[r2SCAN] AlCuTi₂ in Pmmm, no. 47, (110) surface plane, 4.6 Å slab: surface energy σ = 1.9 J/m²
[WC] ZnCdLi₂P₂ in R3m, no. 160, (112̄0) surface plane, 6.3 Å slab: surface energy σ = 0.7 J/m²
[PBEsol] Al₄Li₉ in P1̄, no. 2, (110) surface plane, 8.7 Å slab (remark: doubtful: it includes the strain energy of another functional's geometry): surface energy σ = 1.0 J/m²
[WC] Ba2OS in R-3m, (11-20) surface, 8.3 Å film (remark: doubtful: it includes the strain energy of another functional's geometry): surface energy σ = 0.4 J/m²
[PBEsol] theta-alumina, (100) surface plane, 11.5 Å slab: surface energy σ = 0.8 J/m² [measured: Al2O3 (phase not stated): mean surface energy = 0.905 J/m² (polycrystal)]
[SevenNet-0 (machine-learned potential)] 211 MAX phase AlNb₂C, (101̄0) surface plane, 13.5 Å slab: surface energy σ = 2.7 J/m²
[revPBE] Mo₂CrVN₄ in P3̄m1, no. 164, (112̄0) surface plane, 7.0 Å slab (remark: doubtful: it includes the strain energy of another functional's geometry): surface energy σ = 2.3 J/m²
[vdW-DF-cx] rock-salt scandium phosphide, (001) surface plane, 10.5 Å slab (remark: doubtful: it includes the strain energy of another functional's geometry): surface energy σ = 1.1 J/m²
[PBE] AlAg in R3̄m, no. 166, (112̄0) surface plane, 7.3 Å slab (remark: doubtful: it includes the strain energy of another functional's geometry): surface energy σ = 0.7 J/m²
[PBEsol] orthorhombic nickel germanide in Pnma, no. 62, (100) surface plane, 5.3 Å slab: surface energy σ = 1.8 J/m²
[vdW-DF-cx] ScY₂NaS₄ in C2/m, no. 12, (010) surface plane, 5.8 Å slab (remark: doubtful: it includes the strain energy of another functional's geometry): surface energy σ = 1.3 J/m²
[PBE] TiNbRu2 in P4/mmm, (110) surface, 4.3 Å film (remark: doubtful: it includes the strain energy of another functional's geometry): surface energy σ = 2.3 J/m²
[PW91] ZrHfCo₄Si₄ in C2/m, no. 12, (010) surface plane, 5.6 Å slab (remark: doubtful: it includes the strain energy of another functional's geometry): surface energy σ = 2.7 J/m²
[PET-OMAD-S (machine-learned potential)] Al₃B₂P₅ in Imm2, no. 44, (100) surface plane, 7.2 Å slab: surface energy σ = 1.0 J/m²
[PBE+D4] gamma-P3N5 in Imm2, (100) surface, 3.9 Å film: surface energy σ = 2.9 J/m²
[r2SCAN] hexagonal lanthanum oxide in P3̄m1, no. 164, (0001) surface plane, 18.1 Å slab: surface energy σ = 0.8 J/m²
[PET-MAD-S 1.6 (machine-learned potential)] cubic boron arsenide, (110) surface plane, 6.8 Å slab: surface energy σ = 1.6 J/m²
[MEAM (force field)] Cu₅Co in P2/m, no. 10, (001) surface plane, 6.2 Å slab: surface energy σ = 1.2 J/m²
[LDA] MoVC in I4̄m2, no. 119, (100) surface plane, 8.3 Å slab (remark: doubtful: it includes the strain energy of another functional's geometry): surface energy σ = 2.7 J/m²
[r2SCAN] AuAg in P4/mmm, no. 123, (101) surface plane, 11.7 Å slab (remark: doubtful: it includes the strain energy of another functional's geometry): surface energy σ = 0.9 J/m²
[PBE] SnSiO₄ in P4̄2₁m, no. 113, (100) surface plane, 6.7 Å slab (remark: doubtful: it includes the strain energy of another functional's geometry): surface energy σ = 0.9 J/m²
[revPBE+D3(BJ)] beta-cristobalite silica in I4̄2d, no. 122, (110) surface plane, 12.5 Å slab (remark: doubtful: it includes the strain energy of another functional's geometry): surface energy σ = 1.9 J/m² [measured: SiO2 (phase not stated): mean surface energy = 0.287 J/m² (surface free energy in vacuo)]
[rigid-ion Morse (force field)] orthorhombic gadolinium scandate, (100) surface plane, 11.5 Å slab: surface energy σ = 1.4 J/m²
[PET-OMat-S (machine-learned potential)] CuO in P42/mmc, (101) surface, 5.0 Å film: surface energy σ = 0.5 J/m²
[PBE+D3] BiSrBa in Imm2, no. 44, (100) surface plane, 7.7 Å slab (remark: doubtful: it includes the strain energy of another functional's geometry): surface energy σ = 0.7 J/m²
[LDA] rubidium aluminate (RbAlO₂) in Pna2₁, no. 33, (100) surface plane, 8.5 Å slab (remark: doubtful: it includes the strain energy of another functional's geometry): surface energy σ = 0.7 J/m²
[RPBE] barium disulfide (BaS₂) in Cmcm, no. 63, (001) surface plane, 6.0 Å slab (remark: doubtful: it includes the strain energy of another functional's geometry): surface energy σ = 0.2 J/m²
[revPBE] C11b CuHf₂, (110) surface plane, 11.0 Å slab (remark: doubtful: it includes the strain energy of another functional's geometry): surface energy σ = 1.8 J/m²
[PET-OMat-S (machine-learned potential)] CoCuAs4 in P-1, (110) surface, 5.8 Å film: surface energy σ = 0.4 J/m²
[PET-OMat-S (machine-learned potential)] Cd₂SrSb₂ in P3̄m1, no. 164, (112̄0) surface plane, 4.8 Å slab: surface energy σ = 0.4 J/m²
[PET-OMAD-S+D3(BJ) (machine-learned potential)] Al5P3As2 in R3m, (11-20) surface, 7.9 Å film: surface energy σ = 1.2 J/m²
[SevenNet-l3i5 (machine-learned potential)] MgZn2O3 in Cmc21, (110) surface, 9.7 Å film: surface energy σ = 1.0 J/m²